First-principles data

Task: estimate the DFT (PBEsol) result for the band of the O-H stretch of weakly hydrogen-bonded OH bonded to Si (the highest in wavenumber of 3 such; 2 modes per cell) at the reacting site after the step Zr-O-H* + HfCl4 → Zr-O-HfCl3* + HCl (earlier: ZrCl4 binds at O-H and loses Cl as HCl, then H2O replaces the grafted group's Cl with OH, releasing HCl (three times)) on α-cristobalite SiO2(101) with a single-silanol density of 4.9 nm⁻² (slab model with a cell area of 1.6 nm²) (remark: not checked against measurements; the product may have lower forms; rough, from few k-points).
Answer: infrared intensity (per cell, summed over both in-plane directions) 540 km/mol

Task: estimate the r2SCAN+rVV10 result for the band of the symmetric C-H stretch of CH3 bonded to Ge (one mode per cell) at the reacting site after the step SiH3CH3(g) → SiH3* + CH3* (at the two atoms of one dimer (bare Ge and bare Ge)) on (2×1) Si(001) with H termination everywhere else (slab model with a cell area of 2.4 nm²) (remark: not checked against measurements; the product may have lower forms).
Answer: infrared intensity (per cell, field normal to the surface) 3.2 km/mol